Simulation summary

According to r2SCAN+U, the (001) facet of MoO7Y3 (space group C222_1, no. 20) (Y2O3-terminated, with 2 O beneath and, on the other side, terminated by 2 O, with YMo beneath) has a surface energy averaged over both terminations of 1.29 J m⁻² and a tensile surface stress averaged over both faces and all in-plane directions of 0.6 N/m.
Experiment gives Ga2O3 (β, C2/m) a defect level above the valence band of 0.79 eV (film, for Zn, deep acceptor, Zn on Ga site, Mg-Zn co-doped, optical absorption). At the r²SCAN level, Zn on Ga's site in beta-Ga2O3 (space group C2/m) shows a donor level (+/0) above E_v of -0.02 eV and an acceptor level (0/−) above E_v of 0.40 eV.
At the DD-RSH-CAM level, the O vacancy in O3SnTi (space group P2_1/m, no. 11) (2e site (0.81, 0.25, 0.33)) shows a double donor level (2+/+) above E_v of 1.43 eV and a double donor level (2+/+) below E_c of 2.28 eV.
At the HSE06 level, a Sr-for-Zr substitution next to the O vacancy in monoclinic zirconium dioxide (space group P2_1/c, no. 14) (remark: the host may rearrange around Sr_Zr–v_O(+2); the host may rearrange around Sr_Zr(+2)) shows an association energy (positive means attraction) for Fermi level at the host's own trapped hole's level of 0.56 eV.
According to r2SCAN+rVV10 with HSE06 band edges, F vacancy in TiF4 (space group Pnma) (site 4c at 0.3 0.25 0.42, in the growth that favours it most) (remark: further charges may be stable) has a defect formation energy at the valence band maximum (q = +1) of -4.25 eV and a defect formation energy at the valence band maximum (q = 0) of 0.88 eV.
According to r2SCAN+rVV10 with HSE06 band edges, Sb on Te's site in In2Te3 (space group I41md) (site 8b at 0 0.24 0.23) has a zero-phonon line for electron capture in charge state 0 of 1.33 eV, a relaxation energy for electron capture in charge state 0 of 0.32 eV, an avg. phonon energy (e⁻ capture at q = 0) of 12 meV, a S (Huang–Rhys, lower bound) for e⁻ capture at q = 0 of 26.6, a classical electron capture barrier for charge state 0 of 0.79 eV and a luminescence peak if a centre of charge 0 captures an electron radiatively of 1.01 eV.
According to r2SCAN+rVV10 with HSE06 band edges, S on Sn's site in Pt2SnS6 (space group C2/m) (remark: further charges may be stable) has a zero-phonon line for electron capture in charge state +1 of 1.51 eV, a relaxation energy for electron capture in charge state +1 of 0.15 eV, an avg. phonon energy (e⁻ capture at q = +1) of 32 meV, a S (Huang–Rhys, lower bound) for e⁻ capture at q = +1 of 4.6, a classical electron capture barrier for charge state +1 of 3.07 eV and a luminescence peak if a centre of charge +1 captures an electron radiatively of 1.36 eV.
According to HSE06, the (110) facet of chalcopyrite cadmium germanium arsenide (As-terminated, with CdGe beneath, from the bulk band edges) has an IP of 5.10 eV.
As measured, SiC (4H, P63mc) has a defect level below the conduction band of 66.8 meV (for As, donor, hexagonal site) and a defect level below the conduction band of 67 meV (for As, donor, hexagonal site, Hall effect). At the r2SCAN with HSE06 band edges level, an As-for-Si substitution in 27R-silicon carbide (3a position with (x, y, z) = (0, 0, 0.3)) shows a donor level (+/0) above E_v of 2.86 eV and a donor level (+/0) below E_c of 0.06 eV.
At the r2SCAN+rVV10 with HSE06 band edges level, the Se vacancy in Se4Te2W3 (space group P-6m2, no. 187) (Wyckoff site 2g, x = 0, y = 0, z = 0.25) (remark: further charges may be stable) shows a number of unpaired electrons per defect of charge 0 of 0.00, a number of unpaired electrons per defect of charge -1 of 1 and a number of unpaired electrons per defect of charge -2 of 0.00.
At the HSE06 level, Mg on Hf's site next to Ti on Hf's site in monoclinic HfO2 (space group P21/c) (remark: the host may rearrange around Mg_Hf(+2)) shows an association energy (positive means attraction) for Fermi level at the host's own trapped hole's level of -0.37 eV.
According to r²SCAN, the (100) facet of F6LaSc (space group Fm-3m, no. 225) (F-terminated, with LaScF4 beneath, from the bulk band edges) has an IP of 10.07 eV.